Calculated properties

Formula, Symmetry, Functional, Heat of formation [eV/atom]
Lu4PtAuAg2, R-3m, vdW-DF-cx, -0.72